First-principles data

We ran DFT (r2SCAN) on Sc7Rh3 (P63mc) and found that its mean Bader charge (Sc) is 1.20 e and its mean Bader charge (Rh) is -2.81 e.

We ran r2SCAN+U on EuFeP$_{2}$O$_{7}$ (P-1) and found that its mean Bader charge (Eu) is 1.71 e, its mean Bader charge (Fe) is 1.53 e, its mean Bader charge (P) is 3.87 e and its mean Bader charge (O) is -1.57 e.

When LiGaCl$_{4}$ (P2$_{1}$/c) is calculated with DFT (r2SCAN), the mean Bader charge (Li) is 0.92 e, the mean Bader charge (Ga) is 1.65 e and the mean Bader charge (Cl) is -0.64 e.

When FrPtIO$_{6}$ (P312) is calculated with DFT (r2SCAN), the mean Bader charge (Fr) is 0.95 e, the mean Bader charge (Pt) is 1.66 e, the mean Bader charge (I) is 3.44 e and the mean Bader charge (O) is -1.01 e.

We ran DFT (r2SCAN) on MnCo$_{3}$ (Pmmn) and found that its mean Bader charge (Mn) is 0.48 e and its mean Bader charge (Co) is -0.16 e.

We ran DFT (r2SCAN) on NiRuGaAl (Pmmm) and found that its mean Bader charge (Ni) is -0.77 e, its mean Bader charge (Ru) is -1.64 e, its mean Bader charge (Ga) is 0.39 e and its mean Bader charge (Al) is 2.01 e.

We ran DFT (r2SCAN) on ordered In$_{2.5}$Ga$_{0.5}$F$_{4}$ (I-4) and found that its mean Bader charge (In) is 0.88 e, its mean Bader charge (Ga) is 2.11 e and its mean Bader charge (F) is -0.81 e.

We ran r2SCAN+rVV10 on K4EuGe2Se6 (C2) and found that its mean Bader charge (K) is 0.80 e, its mean Bader charge (Eu) is 1.49 e, its mean Bader charge (Ge) is 0.79 e and its mean Bader charge (Se) is -1.05 e.